GGA-PBEsol gives monoclinic WO3 [P2_1/c] ((001) plane strained biaxially by +2%) (remark: doubtful) a harmonic average of the effective mass of holes over crystal directions of 1.813 m_0. GGA-PBE predicts that InGaN2 [P3m1] (-4.5% uniaxial deformation along [1-100]) has an average strain perpendicular to the loading direction of 1.249 %.